Simulation summary

Task: estimate the HSE06 result for N on O's site with added F near the interface of amorphous SiO2 on amorphous InGaZnO4 (model 2) (1.5 Å into the amorphous InGaZnO4 from interface 1) (remark: one site in one model; shallow levels aren't counted; includes a wider rearrangement of the stack; its depth differs with its charge).
Answer: equilibrium trap charge state with EF at Ev of a-InGaZnO₄ 4 e and stable charge state with the Fermi level at the conduction band minimum of a-InGaZnO₄ 0.00 e

Q: What does HISS give for V_O defect in the interface region of a-Al₂O₃ on a-InGaZnO₄ (within a-InGaZnO₄, 3.8 Å beyond interface 1, first shell of 3 Ga) (remark: one site in one model; shallow levels aren't counted; a nearby site is lower; a lower state of another sort isn't counted; a lower structure may be missing)?
A: The equilibrium trap charge state with EF at Ev of a-InGaZnO₄ is 2 e and the stable charge state with the Fermi level at the conduction band minimum of a-InGaZnO₄ is 0.00 e.

Task: estimate the TASK result for V_O defect in the interface region of a-HfO₂ on a-InGaZnO₄ (interface 1, depth 2.4 Å into a-InGaZnO₄, CN(Ga) = 1, CN(In) = 2, CN(Zn) = 1) (remark: one site in one model; shallow levels aren't counted; includes a wider rearrangement of the stack; a lower structure may be missing).
Answer: equilibrium trap charge state with EF at Ev of a-InGaZnO₄ 2 e and stable charge state with the Fermi level at the conduction band minimum of a-InGaZnO₄ 0.00 e